With DFT-LDA, we obtain for Ti2WP2 (space group P4/mbm) a density of states within about 0.4 eV of the Fermi level of 0.577 states/eV per atom.
With DFT (PBEsol), we obtain for a neutral Ag vacancy defect in Mg₄RhPd₂Ag (space group No. 166) (32-atom cell) a density of states within about 0.4 eV of the Fermi level of 0.403 states/eV per atom.
Calculations on a neutral Bi-on-S antisite in AuBiOS (space group No. 67) (32-atom cell) with HSE06 hybrid DFT yield a density of states within about 0.4 eV of the Fermi level of 0.131 states/eV per atom.
With HSE06 hybrid DFT, we obtain for a W-for-Nb substitution in Zr₃Nb₂MoN₆ (space group No. 187) (1 in 8) a density of states within about 0.4 eV of the Fermi level of 0.324 states/eV per atom.
Calculations on a Ti-for-Pd substitution (11-fold site) in Pd₂Ge (space group No. 157) (1 in 18) with DFT (PBEsol) yield a density of states within about 0.4 eV of the Fermi level of 0.350 states/eV per atom.
With DFT (PBEsol), we obtain for an Al-for-Ni substitution in ZrNi₂Sb (space group No. 194) (1 in 16) a density of states within about 0.4 eV of the Fermi level of 0.506 states/eV per atom.
With HISS, we obtain for Co₄Pd₂PtMn₂ (space group No. 12) a density of states within about 0.4 eV of the Fermi level of 0.304 states/eV per atom, a spin polarisation near the Fermi level of -36.71 % and a largest spin moment on one atom of 4.156 μB.
Calculations on LaZnGe (space group I-4m2) with WC yield a density of states within about 0.4 eV of the Fermi level of 0.544 states/eV per atom.
Calculations on Hf₈Ti₈Al₃₁Ga (space group No. 160) with DFT (PBEsol) yield a density of states within about 0.4 eV of the Fermi level of 0.433 states/eV per atom.
With HISS, we obtain for a Ti-for-Ta substitution (next to 5 Ru and 3 Ta) in Ta₂Ru (space group No. 164) (1 in 24) a density of states within about 0.4 eV of the Fermi level of 0.279 states/eV per atom.
Calculations on Sc₂Zn₂Sn (space group No. 12) with vdW-DF2 yield a density of states within about 0.4 eV of the Fermi level of 0.765 states/eV per atom.
With HSE06 hybrid DFT, we obtain for a neutral Hg vacancy defect in RhHg₂ (space group No. 123) (24-atom cell) a density of states within about 0.4 eV of the Fermi level of 0.351 states/eV per atom.